Calculated properties

Crystal & Symmetry & Case & Method & Remark & Result \\
\hline
Al₃Sc & Pm3̄m & suspended (110)-oriented film, 0.72 nm in thickness,, ordered array of 4.2 chlorine adatoms per nm² on the upper face of 5 atomic layers ending in aluminum on both sides & RPBE on rescaled r2SCAN geometries & this method missed its lab check on elements' work functions & mean work function φ (upper and lower surfaces) 4.13 eV \\
transition state of the gas-phase reaction CoCp(CO) + B(OH)(OSiH3)2 → CoH(OB(OSiH3)2)Cp(CO) & - & singlet path; second reactant: a molecular model of boron's hydroxyl; surface modeled: silica & ωB97X-D3(BJ) & - & d(H–O) of the breaking bond 1.37 Å; order of the breaking hydrogen-oxygen bond from Mayer analysis 0.26; length of the forming Co–H bond 1.48 Å; Mayer's bond order for the nascent cobalt-hydrogen bond 0.62; length of the forming Co–O bond 1.93 Å; Mayer's bond order for the nascent cobalt-oxygen bond 0.45 \\
free-standing (011) slab of polar orthorhombic (Pca21) Hf₀.₅Zr₀.₅O₂ with 10 cation layers & - & [001] polar axis, Hf and Zr on alternating atomic planes, pristine surfaces & PBEsol on r2SCAN+rVV10 geometries & not checked against measurements & parent bulk phase energy with the monoclinic (P21/c) bulk set to zero 55.2 meV per cation \\
single gas-phase pair of neutral Ge and W atoms & - & lowest state identified, atoms colliding head-on, vs. initial relative kinetic energy & scalar-relativistic r2SCAN & not checked against measurements; lacks spin-orbit coupling, which matters here & r_min at 1 eV 1.839 Å; r_min at 3 eV 1.756 Å; r_min at 10 eV 1.596 Å; r_min at 30 eV 1.388 Å; r_min at 100 eV 1.125 Å \\
monoclinic HfO₂ & P2₁/c & Mo on the Hf site, lowest-energy configuration for each charge state & HSE06 & not checked against measurements & ΔV_rel (q = -1, EF = EV) 2.4 Å^3; relaxation volume at charge -1, Fermi level at the bottom of the conduction band 2.4 Å^3 \\
Cu & Fm3̄m & substitutional-interstitial Ni-O pair (Ni on the Cu site), separated by 1.87 Å, 4 host atoms adjacent to both, 5 Cu around O, 108-site supercell & r²SCAN & - & relaxation volume change ΔV_rel on pairing -0.3 Å^3; maximum host-atom displacement 0.18 Å; Bader charge on Ni 0.15 e; shortest Ni-Cu interatomic distance 2.45 Å; distance of the nickel atom from its nominal lattice position 0.14 Å; Bader charge on O -1.13 e \\
amorphous In₃GaZn₂O₈ with an amorphous HfO₂ overlayer & - & interstitial H (charge +1; 0.2 Å into the amorphous HfO2 from the interface; nearest its centre are H at 0.0 Å, O at 1.0 Å and O at 2.1 Å) in a stack & PBEsol on HSE06 geometries & atoms' shifts narrowly missed their lab check; one small model of the interface & defect-induced ΔEB(O 1s) (initial state, one atom 2.8 Å from the defect center, lower of 2 distinct values there) 0.21 eV; initial-state O 1s BE shift due to the defect for the atom with the higher of 2 distinct values 2.8 Å from its center 0.31 eV; initial-state Zn 2p BE with the defect minus that without it, for one atom 2.8 Å from the defect center 0.18 eV; initial-state O 1s BE with the defect minus that without it, for one atom 2.9 Å from the defect center 0.16 eV; initial-state Zn 2p BE with the defect minus that without it, for one atom 3.0 Å from the defect center 0.16 eV; initial-state Hf 4f BE with the defect minus that without it, for one atom 3.0 Å from the defect center 0.19 eV \\
N-vacancy defect near the interface of pseudomorphically strained Al₀.₂₅Ga₀.₇₅N on GaN(0001) & - & 1.6 Å into the GaN from its (0001) gallium-face interface with Al₀.₂₅Ga₀.₇₅N (interface 1) & TASK & one site in one model; one charge is only metastable; the same calculation in HSE06 missed its lab check & Et − Ev (+3/+1), GaN -0.05 eV; Et − Ev (+2/+1), GaN -0.13 eV \\
oxidation of the Si-Si bond in the silicon cluster model SiH₂(OH)-Si(OH)₃ by H₂O₂ in aqueous solution & - & with 3 extra water molecules treated explicitly, 1 mol L⁻¹ etchant, oxidation via a multistep mechanism & r2SCAN-D4/SMD//B3LYP-D4 & this method missed its lab check; the change with temperature is unreliable & common logarithm of the transition-state theory (TST) rate per bond per second in 1 molar etchant at 80 °C 2.1 \\
gallium zinc oxide (amorphous, 1 Ga per 2 Zn) & - & O atom (bonded to 2 Ga and 1 Zn; to 2 Ga and 2 Zn without the defect; 3.98 Å from the defect) at interstitial H (charge +1; as a hydroxyl; nearest metals Zn at 2.3 Å, Zn at 2.4 Å, Ga at 2.5 Å, Zn at 2.5 Å and Zn at 2.6 Å) & r²SCAN & such values missed their lab check; a learned potential made the glass & ¹⁷O C_Q 5.31 MHz; electric-field-gradient (EFG) asymmetry η 0.39 \\
HfSi(100) slab & Pnma & outer planes as cut: Hf/Si/Si/Hf at depths of 0.0/0.9/1.5/2.4 Å, axes: 6.9 × 3.8 × 5.2 Å & rev-vdW-DF2 & not checked against measurements & work function Φ 3.28 eV \\
gaseous Rh(O2CH)3 & - & name: tris(formato)rhodium & binary-encounter-Bethe (BEB) theory on Hartree-Fock orbitals with an ωB97M-V threshold & not checked against measurements; its ionization threshold is unsure; Hartree-Fock's electronic state may differ from DFT's & total electron impact ionisation cross-section at 10 eV 0.00485 Å²; total electron impact ionisation cross-section at 12 eV 0.161 Å²; total electron impact ionisation cross-section at 15 eV 0.779 Å²; total electron impact ionisation cross-section at 20 eV 3.28 Å²; total electron impact ionisation cross-section at 30 eV 8.54 Å²; total electron impact ionisation cross-section at 50 eV 14.0 Å² \\
MoF5 adsorbed on Mo/N-terminated β-Mo2N(001) & - & - & RPBE//rev-vdW-DF2 & the same calculation in rev-vdW-DF2 missed its lab check on binding energies & ΔG of adsorption at 200 °C and a pressure of 10 Pa, harmonic adsorbate model -2.38 eV; ΔG of adsorption at 300 °C and a pressure of 10 Pa, harmonic adsorbate model -2.06 eV; ΔG of adsorption at 400 °C and a pressure of 10 Pa, harmonic adsorbate model -1.74 eV \\
CH₃ on the Si/Ti-terminated C54 TiSi₂(131) surface (a < b < c setting) & - & - & rev-vdW-DF2 & - & closest C(ads)–Si(surf) contact 1.93 Å; r_max(C–H), adsorbate-internal bonds 1.13 Å \\
gaseous SbCl2 & - & name: antimony dichloride & ωB97X-D3(BJ) & - & harmonic frequency ω_1 (of 3 modes, lowest first) 132 cm⁻¹; harmonic frequency ω_2 (of 3 modes, lowest first) 377 cm⁻¹; harmonic frequency ω_3 (of 3 modes, lowest first) 396 cm⁻¹ \\
thermal ALD of RhAl on Al/Rh-terminated RhAl(110) from Rh(CH2CHCH2)(CO)2, then Al(CH3)3 & - & doses: 10 Pa for 2 s then 100 Pa for 10 s, with 5 s purges & a mean-field microkinetic model on rev-vdW-DF2 (worse than guessing on published processes) & this model missed its lab check; the model has no sink for the precursor's carbon, so any that stays limits growth; no growth of RhAl, with solid C favoured; that may be false, as this functional puts deposition too far uphill; not yet steady & net number of Al atoms deposited per unit area per cycle at 100 °C 0.00 atoms/nm²; net number of Rh atoms deposited per unit area per cycle at 100 °C 0.0069 atoms/nm² \\
single K atom on suspended h-BN monolayer with a tetravacancy centred on one N whose 6 edge atoms are each terminated by one H & - & adsorbed state, 74-atom supercell of the sheet & r2SCAN+rVV10 & - & highest occupied molecular orbital (HOMO) energy with respect to the vacuum on the atom's side of the sheet -2.61 eV; ε_LUMO relative to E_vac on the atom's side -1.75 eV \\
an O vacancy in amorphous Ga-Zn oxide (Ga:Zn = 1:5) & - & 150-atom sample no. 4, Fermi level at the conduction band minimum, against ½O2 & r²SCAN & a learned potential made the glass; not checked against measurements & ΔEf of the most stable configuration among the sites, q = +2 2.80 eV; ΔEf of the most stable configuration among the sites, q = 0 3.00 eV \\
the reaction Ta(CH3C(CH2)(CH3)N)(N(CH3)2)3* → Ta(N(CH3)2)3* + CH3C(CH2)(CH3)N* on Al-terminated Al3Ta(110) & - & - & rev-vdW-DF2 & this method puts whole depositions too far uphill & reaction energy E_rxn, non-interacting separate adsorbates 0.56 eV \\
surface decomposition of CH₃* to CH₂* + H* on the Al termination of RuAl(100) & - & - & rev-vdW-DF2 & not checked against measurements & reaction energy E_rxn, non-interacting separate adsorbates 0.78 eV \\
SiCl₂* on Mo(111) & - & - & r2SCAN+rVV10//rev-vdW-DF2 & the same calculation in rev-vdW-DF2 missed its lab check; some starts fell apart, so it may be short-lived & chemisorption or physisorption energy (negative if bound) -3.86 eV; reaction energy to form it from the gases HCl, SiH₄ and H₂ -3.77 eV \\
wurtzite ZnO & - & Li on the Zn site, total magnetic moment 1 μB for q = 0 and 0 μB for q = -1 & HISS & this level is far from its measurements; from an extrapolated curve; such values missed their lab check & Franck–Condon energy EFC in final charge state 0, from the ground-state geometry of initial charge state -1 1.02 eV; Huang–Rhys factor in charge state 0, starting from the geometry of charge state -1 35 \\
fluorinated α-Al₂O₃(0001) with 10.2 F/nm² & - & ligand transfer F* + AlCl(CH3)2 → Cl* + AlF(CH3)2, which hands Cl to a top Al atom (originally bonded to 2 O and 2 F), periodic surface cell, 1.37 nm² in area & r2SCAN+rVV10 & the starting site has a lower form & Cl-Al separation at the saddle point (bond formed in the reaction) 2.14 Å; Al-F separation at the saddle point (bond formed in the reaction) 1.77 Å; aluminum-chlorine distance in the transition-state geometry, for the bond that breaks 3.01 Å; fluorine-aluminum distance in the transition-state geometry, for the bond that breaks 1.82 Å; lower bound on the imaginary frequency of the transition state 84 cm⁻¹ \\
isolated Fe atom on defective free-standing ML 1T-ZrS₂ (one V_S, upper S sublayer) & - & - & r2SCAN+rVV10 & this method missed its lab check & adsorption energy at the most stable site, relative to the isolated atom (positive = bound) 4.09 eV; transition-state energy for penetration relative to the free atom -2.09 eV; ΔE at the most stable site vs. bulk Fe 0.79 eV; formation energy of the pass-through transition state, referenced to bulk Fe 2.80 eV; energy at the most stable site relative to an adatom on the pristine sheet -0.12 eV; ΔETS for passing through the sheet (ref. adatom on pristine sheet) 1.88 eV \\
cluster of 6 Pt atoms on the clean (100) surface of distorted cubic TaN & - & lowest-energy structure found, unreacted with the surface & RPBE & the same calculation in r2SCAN+rVV10 missed its lab check; a soft, vacancy-free slab, unlike the real crystal & energy released per atom when isolated adatoms aggregate into the cluster (positive if exothermic) 0.65 eV; single-atom removal energy, referenced to an isolated adatom on the surface 1.36 eV; ΔE per atom relative to bulk metal -0.03 eV; mean adsorption energy per atom relative to free atoms (positive = exothermic) 4.86 eV; splitting energy into 3-atom + 3-atom adsorbed clusters 1.59 eV \\
gaseous Fe(OAc)3 & - & - & PBE0-D3(BJ) & - & energy of the quartet relative to the sextet 84.8 kJ/mol; energy of the doublet relative to the sextet 84.8 kJ/mol \\
gas-phase dissociation CF2=CH⁺ → CF2C⁺ + H & - & parent molecule: 2,2-difluorovinyl radical & ωB97M-V//ωB97X-D3(BJ) & not checked against measurements; a ground state's spin is unsure & 0 K dissociation energy 4.87 eV \\
amorphous oxide with a metal composition of In:Ga:Zn = 2:1:1 & - & O atom (bonded to 3 In; 3.00 Å from the defect) at an O vacancy (charge +2; the missing O was bonded to 1 In and 2 Ga; nearest metals In at 2.0 Å, Ga at 2.6 Å, Ga at 2.7 Å, Zn at 3.1 Å and Zn at 3.3 Å) & r²SCAN & such values missed their lab check; a learned potential made the glass & ¹⁷O C_Q 5.77 MHz; electric-field-gradient (EFG) asymmetry η 0.82 \\
InGaZnO₄ with an amorphous structure & - & Ga atom (bonded to 4 O; 3.57 Å from the defect) at an O vacancy holding one H (charge +1; as H on metal; the missing O was bonded to 3 In and 1 Zn; nearest metals Zn at 1.8 Å, In at 2.1 Å, In at 2.4 Å, In at 2.5 Å and Ga at 3.6 Å) & HSE06 on r2SCAN geometries & such values missed their lab check; a learned potential made the glass & C_Q(⁷¹Ga) -12.9 MHz \\
polar orthorhombic (Pca21) ZrO2 with N on 3.12% of the anion sites and compensating vacancies on 1.56% of the O sites & - & stress-free, Zr32O61N2 cell, single domain, axis 1 the long one and 3 along the polarization as counted from fluorite & r²SCAN & not checked against measurements & elastic stiffness C11 357 GPa; elastic stiffness C22 385 GPa; elastic stiffness C33 390 GPa; elastic stiffness C23 131 GPa; elastic stiffness C13 107 GPa; elastic stiffness C12 139 GPa \\
single Ti atom on freestanding pristine monolayer 1T-PtS₂ & - & - & RPBE on r2SCAN+rVV10 geometries & the same calculation in r2SCAN+rVV10 missed its lab check & adsorption energy at the most stable site, relative to the isolated atom (positive = bound) 5.87 eV \\
gas-phase fragmentation of the NbOF₃⁻ anion to NbF₃⁻ and atomic oxygen & - & - & ωB97M-V//ωB97X-D3(BJ) & not checked against measurements; a ground state's spin is unsure & 0 K dissociation energy 7.70 eV \\